DFT results

compound  symmetry  theory  bulk modulus [GPa]
tetragonal TaRuCoTi  P4mm, No. 99  PET-OMat-S (machine-learned potential)  202